Simulation summary

We ran r2SCAN+rVV10 on LiAgGaAlO4 (Pc) and found that its G-modulus is 35 GPa and its E is 94 GPa.